Simulation summary

compound, symmetry, system, method, remark, result, observed
Sr5LuO12, Pm, long dopant–dopant distance, HSE06, doubtful: it includes the strain energy of another functional's geometry, pair interaction energy E_int (negative values indicate attraction) -0.909 eV, -
Co4PtNi, P6/mmm, "(11-20) surface, 4.0 Å film", PBEsol+DMFT, -, largest local d moment surviving at long times in the paramagnet 1.526 Bohr magnetons; largest unscreened (instantaneous) d-shell local moment 1.859 Bohr magnetons; ratio of the quasiparticle effective mass to the band mass 4.254, -
Li2Sb, P-62c, "substitutional gallium on the antimony site (11-fold site), 1 out of 12", r2SCAN, -, cell parameter a 7.897 angstrom; unit-cell edge length c 6.630 angstrom; mean dopant-site bond length (CN = 11) 3.000 angstrom; change in average atomic volume -0.234 %, -
LaFe, R-3m, "(11-20)-oriented surface, t_film = 5.9 Å", PBEsol, -, mean NN distance 2.451 angstrom; z_max − z_min of the slab's atomic positions 4.135 angstrom; minimum interatomic distance 2.142 angstrom, -
Ta4Ir4Al7Pb, I4/mmm, middle pair, CHGNet 0.3.0 (machine-learned potential), -, pair interaction energy E_int (negative values indicate attraction) -0.073 eV, -
VSb2Se4, P-1, "substitutional titanium on the vanadium site (site 1 of 2), 1 out of 4", r²SCAN+rVV10, -, density of states within about 0.4 eV of the Fermi energy 0.264 states/eV per atom; spin polarisation in the vicinity of the Fermi level 67.63 %; net spin magnetic moment per cell 11 Bohr magnetons; highest spin magnetic moment among all atomic sites 2.586 Bohr magnetons, -
VMoC, P3m1, -, optB88-vdW, -, calculated bandgap 0.00 eV, "VMoC (hexagonal): band gap 0 eV (a metal, no gap)"
TiMo2, I4/mmm, "substitutional hafnium on the titanium site, 1 out of 9", PBEsol, -, density of states within about 0.4 eV of the Fermi energy 0.853 states/eV per atom, -